{"formula": "FeCu₂Ga₄", "sg": "I4/mmm, no. 139", "xc": "PBEsol+DMFT", "computed band-gap energy [eV]": 0.0}
{"formula": "CaAl₂Se₄", "sg": "I4̄2m, no. 121", "xc": "r2SCAN", "computed band-gap energy [eV]": 2.2}
{"formula": "SrCa₂Cd₃Se₆", "sg": "C2, no. 5", "xc": "WC", "computed band-gap energy [eV]": 1.1}
{"formula": "Hf₂ZnGa₅", "sg": "Cmmm, no. 65", "xc": "r2SCAN", "computed band-gap energy [eV]": 0.0}